Calculated properties

| Crystal | Space group | Method | Remark | B_0 [GPa] |
|---|---|---|---|---|
| In2B2PSb3 | P3m1 | DFT (PBEsol) | - | 66 |
| ordered CaCuSb0.5As0.5 | P-6m2 | PET-OMAD-S (machine-learned potential) | - | 60 |
| Ag3CuNi2Sn2 | Amm2 | SevenNet-0 (machine-learned potential) | - | 88 |
| Ga4PAsSb2 | Pmm2 | DFT (PBEsol) | - | 62 |
| Hf3Rh6ZnGa2 | Immm | PET-MAD-S 1.6 (machine-learned potential) | doubtful: the cell is unstable against strain in DFT | 179 |
| MgCdSeS | P1 | DFT (PBEsol) | - | 51 |
| MgTiAuZn | F-43m | PET-OMat-S (machine-learned potential) | - | 97 |
| CsRbCdBe2O4 | Cm | DFT (PBEsol) | - | 61 |
| MgSc2O4 | Imma | PET-OMAD-S (machine-learned potential) | - | 154 |
| ScAlTa2O8 | P2/m | PET-OMAD-S (machine-learned potential) | - | 207 |
| Sm6IrO12 | R-3 | SevenNet-0 (machine-learned potential) | - | 121 |
| RbSnP | P3m1 | DFT (PBEsol) | - | 30 |
| Ca2V2O7 | C2/m | DFT (r2SCAN) | - | 80 |
| ordered Cd0.4Hg0.6S0.2Te0.8 | R3m | PET-MAD-S 1.6+D3(BJ) (machine-learned potential) | - | 44 |
| Al2SSe2 | Cc | PET-OMAD-S+D3(BJ) (machine-learned potential) | - | 39 |
| Ag2In2GeO6 | C2/m | DFT (PBEsol) | - | 93 |